Computed values

compound  space group  case  measured  functional  result
SiO2  P6222  +3% uniaxial strain along [0001], other dimensions held  unstrained SiO2 (phase not stated): band gap = 9.0 eV (indirect)  HSE06@PBE  calculated energy band gap 7.35 eV
Mn  Im-3m  -  -  DFT-PBEsol  density of electronic states g(E) within roughly 0.2 eV on either side of the Fermi level 2.004 states/eV per atom; average electron speed at the Fermi level 3.345 10⁵ m/s
LuInTa2O8  P2  +3% (001) biaxial strain, out-of-plane dimension fixed  -  DFT-r2SCAN  average nearest-neighbor distance ⟨dNN⟩ 1.986 Å; shortest bond length from O to its first coordination sphere 1.901 Å; distance from oxygen to the furthest atom in its first coordination sphere 2.219 Å
Co4C2AsCl  P-6m2  under 2 GPa pressure  -  DFT-r2SCAN  a 3.002 Å; lattice parameter c 10.93 Å; density 7.205 g/cc; average nearest-neighbor distance ⟨dNN⟩ 2.086 Å; shortest bond length from C to its first coordination sphere 1.906 Å; distance from carbon to the furthest atom in its first coordination sphere 2.009 Å
WMo2Ni2  C2/m  -2% uniaxial strain along [100]  -  DFT-PBE  density of electronic states g(E) within roughly 0.2 eV on either side of the Fermi level 0.626 states/eV per atom; total energy per atom referenced to zero strain 5.902 meV per atom; uniaxial stress σ (positive in tension) -6.980 GPa
MgZn2Te3  P3m1  -1.6% equibiaxial strain in (11-20)  -  HSE06@PBE  calculated minimum vertical band gap 2.117 eV
CdRuP2  R3m  -  -  DFT-PBE  E_form 0.05 eV per atom
InScAl2O6  Cm  -  -  HSEsol  calculated minimum vertical band gap 4.366 eV